Formula & Symmetry & Case & Theory & one-dimensional root-mean-square displacement of thallium at 298 K from r2SCAN [angstrom] \\
\hline
TlPd$_2$Se$_3$ & P$\bar{3}$m1 & element: Tl & r2SCAN+rVV10, harmonic & 0.134 \\